formula	space group	method	remark	result
BeCd4S5	I-4	HISS+SOC	-	calculated band gap 3.0 eV
rhombohedral InGeTe	No. 166	LAK	doubtful: it includes the strain energy of another functional's geometry	formation energy -0.3 eV per atom
rhombohedral ordered Al0.5In0.5As0.5Sb0.5	No. 160	r²SCAN	without LO-TO splitting	highest zone-center phonon 350 cm⁻¹
hexagonal Ta3Zr3SiAs2	No. 189	r²SCAN	-	density of states within about 0.2 eV of the Fermi level 1.098 states/eV per atom
monoclinic Ga2B2AsPSb2	No. 5	B3PW91	-	energy of mixing from GaBPSb and GaBAsSb in the I212121 structure -3.224 meV/atom
trigonal MoNbGe2	No. 156	PET-OMat-S (machine-learned potential)	-	formation energy -0.2 eV per atom
orthorhombic ZrBa6Te3Se5	No. 42	PBEsol	-	hole mass (harmonic mean over directions) 0.506 m_e; shear modulus (Hill average) 18.88 GPa; Young's modulus (Hill average) 47.75 GPa; Poisson's ratio (Hill average) 0.264; longitudinal speed of sound in a polycrystal 3.455 km/s
orthorhombic ordered Ga0.25Al0.25In0.5Sb0.25As0.75	No. 25	HSE06	-	transverse speed of sound in a polycrystal 2.567 km/s; elastic Debye temperature 283.1 K
HfV2Rh9	P-3m1	PBEsol	-	volume 14 Å³ per atom
rhombohedral NiHfSi4	No. 166	PET-OMat-S (machine-learned potential)	-	lowest optical phonon at the zone centre (negative if imaginary) 111.3 cm⁻¹
hexagonal Zn2Ba	No. 191	HSE06	-	formation energy -0.2 eV per atom
tetragonal ZrScS	No. 129	LDA	doubtful: it includes the strain energy of another functional's geometry	formation energy -1.3 eV per atom
Li2Be2PSb	P4mm	r²SCAN	-	volume 16 Å³ per atom
tetragonal LiNaSeO4	No. 82	HSE06	-	volume 15 Å³ per atom
rhombohedral Al2GaB2As5	No. 160	r²SCAN	-	electron effective mass 0.23 electron masses
tetragonal SnSr2BaC	No. 123	LDA	-	density of states within about 0.2 eV of the Fermi level 1.106 states/eV per atom